Simulation summary

According to PBEsol on HSE06 geometries, a Si-site vacancy in beta-Si₃N₄ (P6₃/m) (charge -3, spin 1/2, about Cs symmetry, nucleus: N with 2 Si at 1.66 Å, 2.64 Å from the atom with the most spin) has an isotropic ¹⁴N hfcc of 39.1 MHz, an axial part b of the ¹⁴N hyperfine interaction (A∥ = a_iso + 2b) of 8.03 MHz, a ¹⁴N quadrupole coupling constant e²qQ/h of -1.82 MHz and a site spin magnetisation (Voronoi-cell integration) of 0.175 electrons. According to PBEsol ΔSCF on r²SCAN+rVV10 geometries, a surface Rh atom (bonded to 9 Rh, and to S of the adsorbate; 0.1 Å above the adsorbate-free surface's top heavy atom; one of 2 alike) beside intact adsorbed H2S on bare Rh(111) (coverage 1.01 per nm²) (remark: at best metastable, as a reacted form is lower) has a Rh 3d5/2 binding energy (referenced to the Fermi level, calibrated to one measured line) of 307.04 eV and a rhodium 3d5/2 core-electron binding energy shift (ΔCEBE) from the same level in the substrate of -0.18 eV. At the ωB97M-V//ωB97X-D3(BJ) level, gaseous SeF3⁺ (cation of: selenium trifluoride) shows a spin multiplicity of the lowest electronic state of 1. According to r²SCAN+rVV10, a freestanding MgO thin film with (100) surfaces and 9 cation layers derived from the Fm-3m rocksalt structure (bare) (remark: not checked against measurements; the k-mesh can miss a band edge) has an EA (bulk band edge, mean of both faces) of -0.27 eV. According to r²SCAN+rVV10//rev-vdW-DF2, the SiHCl adsorbate on a Mo/Si-terminated (110) slab of tetragonal MoSi₂ (remark: the same calculation in rev-vdW-DF2 missed its lab check; some starts fell apart, so it may be short-lived) has an E_f [SiH₄(g)/HCl(g)/H₂(g) reference] of -1.98 eV. According to r2SCAN meta-GGA, an O atom (bonded to 1 In, 1 Ga and 2 Zn; 3.95 Å from the defect) at an O vacancy (charge +2; the missing O was bonded to 2 In, 1 Ga and 1 Zn; nearest metals Zn at 2.0 Å, In at 2.4 Å, Ga at 2.6 Å, In at 2.8 Å and Zn at 3.2 Å) in amorphous InGaZnO₄ generated with a cooling rate of 3 K/ps (remark: such values missed their lab check; a learned potential made the glass) has a ¹⁷O quadrupole coupling constant (C_Q) of -2.73 MHz and an EFG asymmetry parameter η of 0.77. According to scalar-relativistic Hartree-Fock, a pair of neutral Ni and Ta atoms in vacuum (lowest electronic state found, relative to the separate atoms) (remark: not checked against measurements) has an interaction energy ΔE_int at 0.35 Å of 7309.8 eV, an interaction energy ΔE_int at 0.4 Å of 4915.9 eV, an interaction energy ΔE_int at 0.45 Å of 3418.8 eV, an interaction energy ΔE_int at 0.5 Å of 2445.0 eV, an interaction energy ΔE_int at 0.6 Å of 1309.1 eV and an interaction energy ΔE_int at 0.7 Å of 708.6 eV. At the DFT (PBEsol) level, Ni₄LuB (P6/mmm) (remark: not checked against measurements) shows a squared Drude plasma frequency (ħω_p)² along a of 8.91 eV² and a ħ²ω_p² (Drude, E ∥ c) of 25.1 eV². At the ωB97X-D3(BJ) level, gaseous GaMe(AsH3)⁻ (doublet, anion of: (arsine)(methyl)gallium) (remark: more diffuse functions might bind the anion more; the ion is at best metastable) shows a gallium–carbon distance of 2.106 Å, a gallium–arsenic distance of 2.733 Å and an arsenic–gallium–carbon angle of 88 °. At the r²SCAN ΔSCF on r²SCAN+rVV10 geometries level, an N atom (in C11H24HfN3; bonded to 2 C and Hf; N-C 1.44 to 1.45 Å, N-Hf 2.01 Å) of reacted HfCp(NMe2)3 (turned into C11H24HfN3 (with H from the slab, on O)) on TiO₂(001) (anatase, hydroxylated, terminal OH at 4.7 nm⁻²) (coverage 0.78 per nm²) (remark: not checked against measurements; the real surface's full reconstruction is left out; other products may be lower) shows a ΔEB(N 1s) relative to N bound to one Hf and 2 C in gaseous (C5H5)Hf[N(CH3)2]3 of -0.27 eV, an initial-state contribution to the N 1s core-level shift relative to N bonded to 2 C and Hf in gas-phase HfCp(NMe2)3 of 0.78 eV and a N 1s final-state shift with respect to N bonded to 2 C and Hf in the free HfCp(NMe2)3 molecule of -1.05 eV. At the r2SCAN meta-GGA level, an O atom (bonded to 2 Ga and 1 Zn; 2.90 Å from the defect) at interstitial H (charge +1; as a hydroxyl; nearest metals Ga at 2.3 Å, Zn at 2.4 Å, Ga at 3.3 Å, Zn at 3.3 Å and Zn at 3.4 Å) in amorphous oxide with a metal composition of In:Ga:Zn = 1:3:2 (remark: not checked against measurements; a learned potential made the glass; without the cell's charged background, about 0.2 eV higher per unit of positive charge; with the core hole its sign may differ) shows an initial-state O 1s core-level binding energy shift relative to the O average in the defect-free film of 0.31 eV and an O 1s binding energy shift in the initial-state approximation, relative to the same atom without the defect of 0.04 eV. According to r²SCAN+rVV10//rev-vdW-DF2, the reaction Al(CH3)Cl2* → Al(CH3)Cl* + Cl* on Mo(321) (remark: the same calculation in rev-vdW-DF2 missed its lab check; the saddle is mainly another motion than the bond's breaking; further bonds break past the saddle) has a reaction barrier measured from the adsorbed reactant of 0.04 eV and an Ea,app (from the gas-phase reactant) of -3.45 eV. According to B3LYP-D4/C-PCM, the second intermediate in the aqueous cleavage of the Si-Si bond of Si(SiH3)2(OH)-SiH3 (a cluster model of silicon) by water (6 further explicit waters, in pure water, associative path; at this point: with the bond broken and a new group on the center) has a Si–Si distance to the leaving group of 4.206 Å. At the DD-PBE0 on HSE06 geometries level, interstitial Fe in 4H-SiC (P63mc) (4H polytype, charge -1, spin 1/2, about C1 symmetry, nucleus: Si with 4 C at 1.88 to 2.03 Å and 1 Fe at 2.19 Å, 2.19 Å from the atom with the most spin) shows a site spin magnetisation (Voronoi-cell integration) of 0.004 electrons. According to PBE0-D3(BJ)//ωB97X-D3(BJ), the gas-phase reaction MoO2Br2 + cyclo[OSiH2OSiH2OSiH2OSiH2] → MoO2(OSiH2OSiH2OSiH2OSiH2Br)Br (second reactant: a molecular model of a siloxane ring of four Si; surface modeled: silica) (remark: not checked against measurements) has a H(TS) − H(separated reactants) at 298 K on the singlet (S = 0) surface of 82.9 kJ/mol. At the transition-state theory on optB88-vdW//r²SCAN+rVV10 level, the reaction SiH3(NiPr2) → C6H16NSi* + H* (by C-H scission; SiH3(NiPr2) = (diisopropylamino)silane) at a full inhibitor layer of aniline (bound by aniline → C6H6N* + ½ H2; 5.4 per nm²), less one molecule per cell, on clean Cu(111) (1.48 nm² cell, gas at 10 Pa) (remark: not checked against measurements; with estimated vibrations) shows a common logarithm of the forward reaction rate coefficient (per second, from the adsorbed state) at 250 °C of -13.5. According to r²SCAN+rVV10, the band of the Ge-H stretch of GeH bonded to Ge and two Si (one mode per cell) at the reacting site after the step Si2H6(g) → Si2H5* + H* (at two bonded surface atoms (bare Ge and bare Ge)) on (110)-oriented silicon with hydrogen surface termination outside the reaction site (1.3 nm² cell) (remark: the product may have lower forms) has a wave number (harmonic) of 2054 1/cm, a Morse-estimated fundamental ν01 of 1972 1/cm and a harmonic wavenumber after deuteration (H → D) of 1462 1/cm. At the ωB97X-D3(BJ) level, gaseous Nb(O)H2⁺ (triplet, rearranged, cation of: dihydridooxoniobium) (remark: a ground state's spin is unsure) shows a vibrational wavenumber in the harmonic approximation (mode 1 out of 6, lowest first) of 209 1/cm, a vibrational wavenumber in the harmonic approximation (mode 2 out of 6, lowest first) of 451 1/cm, a vibrational wavenumber in the harmonic approximation (mode 3 out of 6, lowest first) of 808 1/cm, a vibrational wavenumber in the harmonic approximation (mode 4 out of 6, lowest first) of 1048 1/cm, a vibrational wavenumber in the harmonic approximation (mode 5 out of 6, lowest first) of 1128 1/cm and a vibrational wavenumber in the harmonic approximation (mode 6 out of 6, lowest first) of 3911 1/cm. According to ωB97M-V/SMD//B3LYP-D4, the aqueous cleavage of the Zn-O bond of Zn(OH)(H2O)2-OZn(OH)(H2O)2 (a cluster model of an oxide of In, Ga, Zn or Sn, such as IGZO or ITO) by two HF (3 further explicit waters, etchant at 1 mol/L, its parts already together, a path on which the metal first binds the new group) (remark: this method missed its lab check; includes the metal's uptake of water; the metal may hold too few waters; forms with a further bridge, which can be much lower, were left out) has a reactant-complex free energy at 25 °C, referenced to the free reactants of -58.3 kJ/mol, a relative Gibbs energy of TS1 (Zn-F formation, 25 °C, separated reactants taken as zero) of -48.1 kJ/mol, a G_rel of the 1st intermediate (intact bond, new metal-bound group other than H2O, T = 25 °C, referenced to separated reactants) of -63.9 kJ/mol, a Gibbs free energy of the second transition state (H transfer) relative to the separated reactants at 25 °C of -36.9 kJ/mol, a ΔG of the second intermediate vs. separated reactants (bond intact, new ligand other than H2O on the metal, 25 °C) of -40.4 kJ/mol and a ΔG(TS3, Zn–O cleavage) vs. separated reactants at 25 °C of -34.8 kJ/mol. According to r²SCAN-D4//ωB97X-D3(BJ), gaseous GaEt3 (name: triethylgallium (TEGa)) (remark: this method's mean absolute error is over its lab check's limit) has a VIE of 8.36 eV. According to RPBE on rescaled rev-vdW-DF2 geometries, Sn in place of one Ta atom 1.3 Å below the Al-terminated Al3Ta(110) surface (Sn relaxes off the site) (remark: the same calculation in rev-vdW-DF2 missed its lab check on pure metals) has a Sn-for-Ta substitution energy vs. α-Sn(s) and Ta(s) of 1.63 eV and a segregation energy relative to the equivalent site 4.0 Å below the surface (negative if this site is favored) of -1.14 eV. At the r2SCAN meta-GGA level, the Si primary knock-on atom (PKA) in ordered Si₀.₅Ge₀.₅ (F4̄3m) (bonded to 4 Ge, 144-atom cell at 0 K, kicked about 3° off [110], 38° from pointing at a bonded neighbour, on a line that passes 0.2 Å from the Si atom 3.9 Å ahead, one trajectory after a recoil of 20.6 eV) (remark: not checked against measurements) shows a maximum potential energy along the trajectory relative to the perfect crystal of 16.27 eV. At the rev-vdW-DF2 level, the elementary step CH₃NH* → CH₃N* + H* at the Al/Rh-terminated (110) surface of RhAl shows a N–H distance in the transition state, breaking bond of 1.38 Å, an imaginary frequency of the transition state (magnitude, rigid slab) of 1168 1/cm, a net QTAIM charge on the adsorbate in the transition state of -1.03 e and a ZPVE correction to the forward barrier height of -0.21 eV. According to r²SCAN with HSE06 band edges, a Ti-for-Sc substitution in bixbyite Sc₂O₃ (on the 8a site with 6 O neighbours at a mean 2.12 Å) (remark: less sure for a partly filled d or f shell; the host's gap may be too narrow; this method missed its lab check) has a (+/0) charge transition level above the VBM of 3.95 eV, a (+/0) charge transition level below the CBM of 1.75 eV, a (0/-) charge transition level above the VBM of 5.21 eV and a (0/-) charge transition level below the CBM of 0.48 eV.